Simulation summary

the reaction Rh(MeCp)(chd)* → Rh(cyclo[CH2CHCHCHCHCH])(MeCp)* + H* on Rh(100) (chd: 1,3-cyclohexadiene) was studied in harmonic transition-state theory on optB88-vdW//rev-vdW-DF2 (remark: the same calculation in rev-vdW-DF2 missed its lab check on barriers; an adsorbed state has a lower form, perhaps behind a barrier; a lower path, on which other bonds change too, may exist), where its log10 of the forward rate constant in s⁻¹ at 200 °C equals 4.4, its log10 of the forward rate constant in s⁻¹ at 300 °C equals 5.8 and its log10 of the forward rate constant in s⁻¹ at 400 °C equals 6.8.
Within harmonic transition-state theory on RPBE//rev-vdW-DF2, the reaction MoOCl4* → MoOCl3* + Cl* on Mo(321) precovered with 16.2 B per nm² (1.11 nm² cell) (remark: it may split as it lands; the search may have missed a lower arrangement of the layer; may be too fast, as any rise to the separated fragments isn't counted) is found to have a log10 of the forward rate constant in s⁻¹ at 200 °C of 12.8, a log10 of the forward rate constant in s⁻¹ at 300 °C of 12.7 and a log10 of the forward rate constant in s⁻¹ at 400 °C of 12.7.
Si2H6(ads) → SiH3SiH2(ads) + H(ads) on NiSi2(111) (Si termination, Ni precoverage 15.6 nm⁻²) (lateral cell area: 1.15 nm²) was studied in harmonic transition-state theory on r2SCAN+rVV10//rev-vdW-DF2 (remark: the same calculation in rev-vdW-DF2 missed its lab check on clean surfaces' barriers; the surface itself rearranges; an adsorbate has partly split), where its log10 of the forward rate constant in s⁻¹ at 200 °C equals 8.5, its log10 of the forward rate constant in s⁻¹ at 300 °C equals 9.4 and its log10 of the forward rate constant in s⁻¹ at 400 °C equals 10.0.
the SiF2CH3* fragmentation step giving CH3* + SiF2* on an Pt(111) slab was studied in harmonic transition-state theory on optB88-vdW//rev-vdW-DF2 (remark: the same calculation in rev-vdW-DF2 missed its lab check on barriers), where its log10 of the forward rate constant in s⁻¹ at 200 °C equals 6.1, its log10 of the forward rate constant in s⁻¹ at 300 °C equals 7.2, its log10 of the forward rate constant in s⁻¹ at 400 °C equals 8.0 and its log10 kb (s⁻¹ per site, unit coverages) at 300 °C equals 4.0.
the reaction C2H2* → CHC* + H* on Ru/Si-terminated CsCl-type RuSi(110) precovered with 9.3 SiCl per nm² (0.97 nm² cell) was studied in harmonic transition-state theory on r2SCAN+rVV10//rev-vdW-DF2 (remark: the same calculation in rev-vdW-DF2 missed its lab check on clean surfaces' barriers; the surface itself rearranges; the layer rearranges into a lower form than its reference; the layer has a lower arrangement that the search missed), where its log10 of the forward rate constant in s⁻¹ at 200 °C equals -1.4, its log10 of the forward rate constant in s⁻¹ at 300 °C equals 1.1 and its log10 of the forward rate constant in s⁻¹ at 400 °C equals 3.0.
the reaction W(CH3)6* → W(CH3)5* + CH3* on Si-terminated tetragonal WSi2(112) precovered with 4.8 I per nm² (1.24 nm² cell) was studied in harmonic transition-state theory on r2SCAN+rVV10//rev-vdW-DF2 (remark: the same calculation in rev-vdW-DF2 missed its lab check on clean surfaces' barriers; the barrier may be too high, as the path starts above the reactants' lowest state; the surface itself rearranges; the layer rearranges into a higher form than its reference, and a lower one may exist; the path may rise further; only an estimate, as no saddle converged; may be too fast, as any rise to the separated fragments isn't counted), where its log10 of the forward rate constant in s⁻¹ at 200 °C equals 4.1, its log10 of the forward rate constant in s⁻¹ at 300 °C equals 5.5, its log10 of the forward rate constant in s⁻¹ at 400 °C equals 6.5 and its log10 of the unblocked reaction probability per gas-surface encounter at 300 °C (no blocking by the layer) equals -7.5.
the TiSi2(131) surface step C2H5(ad) → C2H4(ad) + H(ad) (Strukturbericht C54, Si/Ti-terminated, cell edges a < b < c) was studied in harmonic transition-state theory on rev-vdW-DF2 (remark: this method missed its lab check on barriers), where its log10 of the forward rate constant in s⁻¹ at 200 °C equals 8.0, its log10 of the forward rate constant in s⁻¹ at 300 °C equals 9.0, its log10 of the forward rate constant in s⁻¹ at 400 °C equals 9.7 and its log10 kb (s⁻¹ per site, unit coverages) at 300 °C equals 9.7.
the reaction CH3N* → CH3* + N* on Al-terminated D023-ZrAl3(110) was studied in harmonic transition-state theory on rev-vdW-DF2 (remark: this method missed its lab check on barriers), where its log10 of the forward rate constant in s⁻¹ at 200 °C equals -2.3, its log10 of the forward rate constant in s⁻¹ at 300 °C equals 0.6, its log10 of the forward rate constant in s⁻¹ at 400 °C equals 2.7 and its log10 kb (s⁻¹ per site, unit coverages) at 300 °C equals -3.1.
the reaction Hf(N(CH3)2)(NH2)(Cp)* → Hf(HN(CH3)2)Cp(NH)* on Hf/N-terminated HfN(100) was studied in harmonic transition-state theory on rev-vdW-DF2 (remark: this method missed its lab check on barriers), where its log10 of the forward rate constant in s⁻¹ at 200 °C equals -7.3, its log10 of the forward rate constant in s⁻¹ at 300 °C equals -3.7, its log10 of the forward rate constant in s⁻¹ at 400 °C equals -1.1 and its log10 of the reverse rate constant in s⁻¹ at 300 °C equals 7.7.
Within harmonic transition-state theory on RPBE//rev-vdW-DF2, the reaction SiH2CH3* → CH3* + SiH2* on Si/Ti-terminated Ti5Si3(0001) (remark: the program warned about an electronic state) is found to have a log10 of the forward rate constant in s⁻¹ at 200 °C of -1.4, a log10 of the forward rate constant in s⁻¹ at 300 °C of 1.3, a log10 of the forward rate constant in s⁻¹ at 400 °C of 3.2 and a log10 kb (s⁻¹ per site, unit coverages) at 300 °C of 2.2.
Within harmonic transition-state theory on RPBE//rev-vdW-DF2, the reaction Ru(C6H6)(tmm)* → Ru(cyclo[CCHCHCHCHCH])(tmm)* + H* on Ru(0001) precovered with 3.1 tmm per nm² (1.59 nm² cell, tmm: trimethylenemethane) (remark: the barrier may be too high, as the path starts above the reactants' lowest state; may be too fast, as any rise to the separated fragments isn't counted; the reactant is unbound in this method, so this means little) is found to have a log10 of the forward rate constant in s⁻¹ at 200 °C of -24.0, a log10 of the forward rate constant in s⁻¹ at 300 °C of -17.7 and a log10 of the forward rate constant in s⁻¹ at 400 °C of -13.2.
the reaction Nb(CH3)3Cl2* → Nb(CH2)(CH3)2Cl2* + H* on Si-terminated NbSi2(10-12) precovered with 6.5 CH3 per nm² (1.53 nm² cell) was studied in harmonic transition-state theory on r2SCAN+rVV10//rev-vdW-DF2 (remark: the same calculation in rev-vdW-DF2 missed its lab check on clean surfaces' barriers; the surface itself rearranges; the barrier may be far too high, as the path may not begin at the reactant's lowest pose; the saddle has no imaginary mode on a rigid slab; the layer rearranges into a higher form than its reference, and a lower one may exist; may include a further rebuilding of the surface; may be too fast, as any rise to the separated fragments isn't counted), where its log10 of the forward rate constant in s⁻¹ at 200 °C equals -4.3, its log10 of the forward rate constant in s⁻¹ at 300 °C equals -2.2 and its log10 of the forward rate constant in s⁻¹ at 400 °C equals -0.7.
Within harmonic transition-state theory on r2SCAN+rVV10//rev-vdW-DF2, SiH4(ads) → SiH3(ads) + H(ads) on CoSi2(111) (Si termination, Co precoverage 5.4 nm⁻²) (lateral cell area: 1.12 nm²) (remark: the same calculation in rev-vdW-DF2 missed its lab check on clean surfaces' barriers; may include the slab's own magnetism; an adsorbed state may be short-lived; it may split as it lands; no saddle was found on the path) is found to have a log10 of the forward rate constant in s⁻¹ at 200 °C of 13.0, a log10 of the forward rate constant in s⁻¹ at 300 °C of 13.1 and a log10 of the forward rate constant in s⁻¹ at 400 °C of 13.1.
the reaction Al(N(CH3)2)3* → Al(N(CH3)2)2* + N(CH3)2* on Al/Ni-terminated NiAl(110) precovered with 12.2 Al per nm² (lateral cell area: 1.64 nm²) was studied in harmonic transition-state theory on r2SCAN+rVV10//rev-vdW-DF2 (remark: the same calculation in rev-vdW-DF2 missed its lab check on clean surfaces' barriers; may be too fast, as any rise to the separated fragments isn't counted), where its log10 of the forward rate constant in s⁻¹ at 200 °C equals 4.9, its log10 of the forward rate constant in s⁻¹ at 300 °C equals 6.1, its log10 of the forward rate constant in s⁻¹ at 400 °C equals 7.0 and its log10 of the reactive sticking coefficient at 300 °C equals 0.0.
the reaction Hf(N(CH3)2)2(Cp)* → Hf(N(CH3)2)2* + (Cp)* on Si-terminated HfSi(210) (axes b < c < a) was studied in harmonic transition-state theory on optB88-vdW//rev-vdW-DF2 (remark: the same calculation in rev-vdW-DF2 missed its lab check on barriers; DFT didn't follow the whole path), where its log10 of the forward rate constant in s⁻¹ at 200 °C equals 0.2, its log10 of the forward rate constant in s⁻¹ at 300 °C equals 2.7, its log10 of the forward rate constant in s⁻¹ at 400 °C equals 4.5 and its log10 kb (s⁻¹ per site, unit coverages) at 300 °C equals 8.1.
Within harmonic transition-state theory on r2SCAN+rVV10//rev-vdW-DF2, the reaction Al(iPr-amd)Cl* → Al(iPr-amd)* + Cl* on Al/Cu-terminated θ-CuAl2(101) (iPr-amd: N,N'-diisopropylacetamidinate) (remark: the same calculation in rev-vdW-DF2 missed its lab check on barriers) is found to have a log10 of the forward rate constant in s⁻¹ at 200 °C of 10.1, a log10 of the forward rate constant in s⁻¹ at 300 °C of 10.9, a log10 of the forward rate constant in s⁻¹ at 400 °C of 11.4 and a log10 kb (s⁻¹ per site, unit coverages) at 300 °C of 13.1.